Calculated properties

We ran r2SCAN on HSE06 geometries on the (C(N) + H(i)) complex in beta-silicon nitride (charge -1, spin 1/2, on the N site with 3 Si at a mean 1.74 Å, about Cs symmetry, nucleus: N with 3 Si at 1.71 to 1.74 Å, 1.74 Å from the atom with the most spin, mean of 2 alike, the lower in isotropic coupling's size of 2 such) (remark: this charge is never the stable one; in a test radical the isotropic part was over 25% off the all-electron value) and found that its isotropic part of the nitrogen-14 hyperfine tensor is 14.9 MHz and its dipolar hyperfine coupling T of ¹⁴N (A∥ = A_iso + 2T) is 1.19 MHz.